Computed values

At the DFT (LDA) level, ordered Ge<sub>0.25</sub>Si<sub>0.75</sub> in No. 10 shows a volume of 20.1 Å³/atom.